DFT results

According to PET-MAD-S 1.6 (machine-learned potential), the (11-20) surface of KSr<sub>2</sub>AsI<sub>2</sub> (P-6m2) (t<sub>film</sub> = 4.5 Å) has a surface formation energy of 0.31 J/m².
At the PET-OMat-S (machine-learned potential) level, the (0 1 0) surface of Ta<sub>4</sub>VC<sub>5</sub> (Immm) (t<sub>film</sub> = 4.4 Å) shows a surface formation energy of 1.39 J/m².
At the PET-OMat-S (machine-learned potential) level, the (11-20) surface of PtNi2CuAl6 (P3m1) (4.1 Å film) shows a surface formation energy of 1.39 J/m².
At the r2SCAN level, the (1 0 0) surface of ZrPtGe<sub>2</sub> (Pmn2<sub>1</sub>) (t<sub>film</sub> = 6.1 Å) shows a surface formation energy of 1.32 J/m².